At the r²SCAN level, K2TlBO3 [Pmmn] shows a hole effective mass along [100] of 0.54 m_0, an effective hole mass parallel to b of 8.9 m_0 and an effective mass of holes in the c direction of 9.0 m_0. According to r²SCAN, Pt9SrBa2 [R-3m, #166] has a R(450 nm) of 52 %, a R(550 nm) of 56 %, a R(633 nm) of 60 % and a R(650 nm) of 60 %. According to r2SCAN+rVV10, C26H24CdF2N8O10 [P-1, #2] has a formation energy of -0.4 eV/atom. According to r²SCAN, scheelite-type ReNaO4 has a C16 of 0.0 GPa. According to r2SCAN+rVV10, Cs3TbEr2S6 [C2/m] has a conduction-band effective mass of 0.47 m_0. At the r2SCAN+rVV10 level, Ba2HfS4 [P21/m] shows a main component V_zz of the EFG tensor at Hf of 10.2 ×10²¹ V/m², an asymmetry parameter η of the Hf EFG tensor of 0.28, a Hf quadrupolar coupling magnitude of 831 MHz and a highest-frequency Hf NQR line of 177 MHz. At the r²SCAN level, CrAs3 [Im-3] shows a main component V_zz of the EFG tensor at Cr of 0.99 ×10²¹ V/m², an asymmetry parameter η of the Cr EFG tensor of 0.00, a Cr quadrupolar coupling magnitude of 3.61 MHz, a highest-frequency Cr NQR line of 1.80 MHz, a main component V_zz of the EFG tensor at As of -21.8 ×10²¹ V/m² and an asymmetry parameter η of the As EFG tensor of 0.67. According to r2SCAN+rVV10, C2H2Cl2Cu2N3 [Pnna] has a valence band edge splitting ΔE_v between spin channels of 0.08 eV and a CBM offset between the two spin channels of 3.08 eV.